Computed values

Al3Te2Se2 (space group C2/m), on the lattice of Sc3Te2Se2 | DFT-HSE06 | computed band gap 0.0 eV
LuInCl2Br4 (space group C2) | HSE06+D3 | atomic volume 33 Å³/atom